First-principles data

Ac2S2Te (#164) by PET-MAD-S 1.6+D3(BJ) (machine-learned potential) -> E_f -2.30 eV/atom
Hf4Zr4C4N (#12) by PET-MAD-S 1.6 (machine-learned potential) -> E_f -1.03 eV/atom
CsScHgF6 (P312) by WC (remark: doubtful: it includes the strain energy of another functional's geometry) -> E_f -2.85 eV/atom
ordered LaCu2As1.5P0.5 (#38) by MACE-MPA-0 (machine-learned potential) -> E_f -0.70 eV/atom
LaNiCu2 (P63/mmc) by PET-OMat-S (machine-learned potential) -> E_f -0.17 eV/atom
Ti4C3O (#166) by DFT (LDA) (remark: doubtful: it includes the strain energy of another functional's geometry) -> E_f -1.47 eV/atom
Fe5CoPtNi5 (Cm) by DFT-r2SCAN (remark: doubtful: it includes the strain energy of another functional's geometry) -> E_f -0.10 eV/atom
YAu2Ga2 (#129) by optB86b-vdW (remark: doubtful: it includes the strain energy of another functional's geometry) -> E_f -0.62 eV/atom
LuPd2Au2 (#12) by DFT-PBEsol -> E_f -0.65 eV/atom
Sb2SeTe2 (#10), two-dimensional crystal, 1 layer by SG4 (remark: doubtful: it includes the strain energy of another functional's geometry) -> E_f -0.13 eV/atom
Hf2Ti5N7 (R-3m) by SCAN+rVV10 (remark: doubtful: it includes the strain energy of another functional's geometry) -> E_f -2.01 eV/atom
B3AlNAs2P (Amm2) by MACE-MPA-0 (machine-learned potential) -> E_f -0.25 eV/atom
TiSn3S8 (#10), two-dimensional crystal, 1 layer by DFT-r2SCAN (remark: doubtful: it includes the strain energy of another functional's geometry) -> E_f -0.71 eV/atom
Zn6GeO8 (#225) by DFT-PBEsol -> E_f -1.48 eV/atom
Rb3NbSe3Te (#36) by PET-OMAD-S+D3(BJ) (machine-learned potential) -> E_f -0.95 eV/atom
CaYPt2 (#123) by PET-OMat-S (machine-learned potential) -> E_f -1.08 eV/atom
Ba3NiRu2Ir3Sb5As (#1) by DFT-PBEsol -> E_f -0.48 eV/atom
Ti4Ir3 (P-1) by MACE-MPA-0 (machine-learned potential) (remark: doubtful) -> E_f -0.78 eV/atom
ordered Na0.5Li0.5In0.5Ga0.5S2 (#82) by DFT-HSE06 -> E_f -1.04 eV/atom
Mg2AgAlSe4 (#121) by DFT-PBEsol -> E_f -0.90 eV/atom
SnPO3F (P21/c), sheet, 1 layer by vdW-DF-cx -> E_f -2.00 eV/atom
Au2HgSiSTe3 (Cm) by DFT-PBEsol -> E_f -0.06 eV/atom
SrMg2AuGa (#107) by TM (remark: doubtful: it includes the strain energy of another functional's geometry) -> E_f -0.40 eV/atom
ordered Hf0.75Ti0.25Bi (#59), two-dimensional crystal, 1 layer by rVV10 -> E_f 0.00 eV/atom
NiCu5 (#12) by MACE-MPA-0 (machine-learned potential) -> E_f 0.00 eV/atom
CoRh2Se2S2 (Imma) by DFT-PBEsol -> E_f -0.46 eV/atom
TeP2O6ClF (#143) by rev-vdW-DF2 -> E_f -1.84 eV/atom
BaPt2In (P63/mmc) by DFT-PBEsol -> E_f -0.63 eV/atom
NaBaSrO6I (F-43m) by WC -> E_f -1.84 eV/atom
IrCoGa2 (P4/mmm) by DFT (LDA) (remark: doubtful: it includes the strain energy of another functional's geometry) -> E_f -0.36 eV/atom
ScAgAl (#190) by DFT-HSE06 -> E_f -0.40 eV/atom
ordered Hf0.8Zr0.2S2 (#12) by rev-vdW-DF2 -> E_f -1.73 eV/atom